DFT results

When NiCoSi4 [R-3m] (uniaxially strained by -0.8% along [0001]) is calculated with vdW-DF-cx, the density of states within about 0.4 eV of the Fermi energy is 0.216 states/eV per atom.
When Li2Fe3TeO8 [P63mc] (+3% biaxial strain in the (0001) plane) is calculated with PBE, the density of states within about 0.4 eV of the Fermi energy is 0.469 states/eV per atom, the spin polarization ratio near the Fermi energy is -45.86 %, the maximum local spin moment is 3.894 μB, the E_strained − E_unstrained is 10.01 meV/atom and the average in-plane stress (tensile positive) is 5.420 GPa.
We ran r2SCAN on CoAgAl2 [P4/mmm] (spins ferromagnetic) and found that its density of states within about 0.4 eV of the Fermi energy is 0.248 states/eV per atom, its spin polarization ratio near the Fermi energy is 17.03 % and its maximum local spin moment is 0.719 μB.
When Mo2Nb2SSe7 [P3m1] (-0.5% biaxial strain parallel to (0001)) is calculated with PBE+D3(BJ), the density of states within about 0.4 eV of the Fermi energy is 0.388 states/eV per atom, the E_strained − E_unstrained is 0.758 meV/atom and the average in-plane stress (tensile positive) is -1.059 GPa.
When YCr6Ge6 [P6/mmm] (+1% uniaxial strain along [0001], other dimensions held) is calculated with PBEsol, the density of states within about 0.4 eV of the Fermi energy is 0.806 states/eV per atom, the E_strained − E_unstrained is 1.528 meV/atom and the uniaxial stress (tension positive) is 3.917 GPa.
When Pb3Ge8C [Pm] (lattice fixed to that of Sn3Ge8C) is calculated with PBE+D3, the density of states within about 0.4 eV of the Fermi energy is 0.220 states/eV per atom.
We ran LAK on Co4RuSi10 [R-3m] and found that its density of states within about 0.4 eV of the Fermi energy is 0.345 states/eV per atom.
We ran PBE on E-phase NiTiSi (+3% biaxial strain parallel to (100)) and found that its density of states within about 0.4 eV of the Fermi energy is 0.626 states/eV per atom, its E_strained − E_unstrained is 22.71 meV/atom and its average in-plane stress (tensile positive) is 8.944 GPa.
We ran LDA on TaNbN2 [P321] and found that its density of states within about 0.4 eV of the Fermi energy is 0.124 states/eV per atom.
We ran PW91 on Ta3Si3C5 [Cm] (ε_biax = +3% in the (001) plane, all other strains zero) and found that its density of states within about 0.4 eV of the Fermi energy is 0.221 states/eV per atom.
We ran PBE+SOC on a 2D slab of cupric oxide (lattice fixed to that of SnO) and found that its density of states within about 0.4 eV of the Fermi energy is 0.439 states/eV per atom.
We ran PBE on Ni4Ti3 [R-3] and found that its density of states within about 0.4 eV of the Fermi energy is 0.918 states/eV per atom.
When pyrite-type palladium diarsenide is calculated with r2SCAN, the density of states within about 0.4 eV of the Fermi energy is 0.203 states/eV per atom, the Hill-averaged shear modulus G_H is 64.94 GPa, the aggregate Young's modulus Y (VRH) is 165.8 GPa, the elastic stiffness c11 is 254.9 GPa, the elastic stiffness c12 is 58.00 GPa and the elastic stiffness c44 is 48.87 GPa.
We ran RPBE on Al8CuPtIr2 [C222] (remark: doubtful: the average over energy may be far from the value at the Fermi level itself, and can even change the other way) and found that its density of states within about 0.4 eV of the Fermi energy is 0.425 states/eV per atom.
We ran LDA on Ta2SrLi2S7 [I4/mmm] (remark: doubtful) and found that its density of states within about 0.4 eV of the Fermi energy is 0.179 states/eV per atom.
We ran WC on WMoN2 [P3m1] and found that its density of states within about 0.4 eV of the Fermi energy is 0.398 states/eV per atom.